First-principles data

According to MACE-MPA-0 (machine-learned potential), tungsten phosphide (WP2) [Cmc21] (+2% biaxial strain in the (100) plane) has an energy relative to the unstrained cell of 13.54 meV/atom and a mean in-plane stress, positive in tension of 7.114 GPa.

At the PBEsol level, wurtzite ZnO [P63mc] (+1% uniaxial strain along [11-20]) shows an energy relative to the unstrained cell of 0.419 meV/atom and a uniaxial stress, positive in tension of 1.144 GPa.

According to MACE-MPA-0 (machine-learned potential), Y2TeSeF2 [C2/m] (+0.5% biaxial strain in the (010) plane) has an energy relative to the unstrained cell of 0.405 meV/atom and a mean in-plane stress, positive in tension of 0.545 GPa.

At the r2SCAN level, Al4GeO8 [C2/m] (-1% uniaxial strain along [100]) shows an energy relative to the unstrained cell of 0.561 meV/atom and a uniaxial stress, positive in tension of -1.773 GPa.

At the vdW-DF-cx level, Ga3PAs2 [I-4m2] (-1.2% biaxial strain in the (001) plane) shows an energy relative to the unstrained cell of 2.402 meV/atom and a mean in-plane stress, positive in tension of -1.415 GPa.

According to PET-MAD-S 1.6 (machine-learned potential), B2PAs [P-4m2] (+4.5% shear strain between [100] and [001]) has an energy relative to the unstrained cell of 13.14 meV/atom and a shear stress of 7.387 GPa.

According to sX-LDA, lead cadmium tin selenide (PbCdSn2Se4) [Pmmm] (+1.12% shear strain between [100] and [010]) has an energy relative to the unstrained cell of 0.135 meV/atom and a shear stress of 0.207 GPa.

At the EDIP (force field) level, open-framework Si (Si24) [Cmcm] (+0.5% biaxial strain in the (010) plane) shows an energy relative to the unstrained cell of 0.411 meV/atom and a mean in-plane stress, positive in tension of 0.577 GPa.

According to r2SCAN, BaCu4As2 [Cmmm] (+1.2% biaxial strain in the (100) plane) (remark: doubtful) has an energy relative to the unstrained cell of 2.428 meV/atom.

According to rVV10, Zr2Hf2S3Se5 [P3m1] (+3% biaxial strain in the (0001) plane) has an energy relative to the unstrained cell of 18.02 meV/atom and a mean in-plane stress, positive in tension of 3.712 GPa.

According to HSE06+D3(BJ), palladium tin selenide (Pd5SnSe2) [I4/mmm] (+3% biaxial strain in the (001) plane, other dimensions held) (remark: doubtful) has an energy relative to the unstrained cell of 19.35 meV/atom.

According to Stillinger-Weber (force field), 15R-ZnS (+2.4% uniaxial strain along [11-20]) has an energy relative to the unstrained cell of 2.104 meV/atom and a uniaxial stress, positive in tension of 1.540 GPa.

According to PBEsol, TaAg3SSe3 [R3m] (-2.25% biaxial strain in the (0001) plane) has an energy relative to the unstrained cell of 3.107 meV/atom and a mean in-plane stress, positive in tension of -0.763 GPa.

According to GFN1-xTB (tight binding), Al3P2As [I-4m2] (+1% biaxial strain in the (110) plane) has an energy relative to the unstrained cell of 1.240 meV/atom and a mean in-plane stress, positive in tension of 0.909 GPa.

According to PET-OMAD-S (machine-learned potential), orthorhombic MgSiN2 [Pna21] (+2.25% biaxial strain in the (100) plane, other dimensions held) has an energy relative to the unstrained cell of 13.31 meV/atom and a mean in-plane stress, positive in tension of 8.518 GPa.

According to PET-OMat-S (machine-learned potential), intermetallic CoAu2CuSn2 [Immm] (-0.75% uniaxial strain along [100]) (remark: not the ground state) has an energy relative to the unstrained cell of 0.212 meV/atom and a uniaxial stress, positive in tension of -0.502 GPa.

At the SevenNet-0 (machine-learned potential) level, GaB2N2P [I-4m2] (-1% biaxial strain in the (110) plane) (remark: doubtful: it relaxed to a cell whose proportions differ from the given one's by over 8%) shows an energy relative to the unstrained cell of 1.286 meV/atom and a mean in-plane stress, positive in tension of -2.121 GPa.

According to PBEsol, potassium calcium tin sulfide (K2CaSn2S4) [C2/m] (+2.4% biaxial strain in the (100) plane) has an energy relative to the unstrained cell of 3.152 meV/atom and a mean in-plane stress, positive in tension of 0.683 GPa.

At the r2SCAN level, magnesium cadmium zinc sulfide (MgCdZn3S5) [R3m] (-2% uniaxial strain along [1-100]) shows an energy relative to the unstrained cell of 1.972 meV/atom and a uniaxial stress, positive in tension of -1.466 GPa.

According to LDA, ordered Sn0.25Si0.375Ge0.375 [Pm] (+2% uniaxial strain along [001]) has an energy relative to the unstrained cell of 3.495 meV/atom and a uniaxial stress, positive in tension of 2.359 GPa.

According to PET-OMat-S (machine-learned potential), SnGe4 [Imma] (+2.4% biaxial strain in the (100) plane) has an energy relative to the unstrained cell of 9.855 meV/atom and a mean in-plane stress, positive in tension of 2.473 GPa.

At the MACE-MPA-0 (machine-learned potential) level, hcp Ru [P63/mmc] (+1.5% uniaxial strain along [0001]) shows an energy relative to the unstrained cell of 5.329 meV/atom and a uniaxial stress, positive in tension of 8.158 GPa.

At the SevenNet-0 (machine-learned potential) level, ScIn2N3 [P-3m1] (-1.5% biaxial strain in the (0001) plane) shows an energy relative to the unstrained cell of 5.997 meV/atom and a mean in-plane stress, positive in tension of -5.180 GPa.

At the PBEsol level, CuAl2-type In2Ag (-4.5% biaxial strain in the (110) plane) (remark: doubtful) shows an energy relative to the unstrained cell of 20.73 meV/atom.